At the HSE06-D3(BJ)//r2SCAN+rVV10 with a ωB97M-V cluster correction level, the reaction O-H* + B(OMe)3 → O-B(OMe)2* + MeOH (first ligand exchange) on (101) face of α-cristobalite (SiO<sub>2</sub>) bearing 4.9 single silanols (≡Si–OH) per square nanometre (slab area 1.63 nm² per cell) (remark: r2SCAN+rVV10 missed its lab check on barriers) shows an E<sub>a</sub> (from the adsorbed state) of 1.27 eV, a transition-state energy relative to the separated reactants of 0.33 eV, a back-reaction barrier from the surface-bound products of 1.09 eV and an effective activation barrier E<sub>eff</sub> (maximum height of any state above any preceding state, desorption included) of 1.27 eV.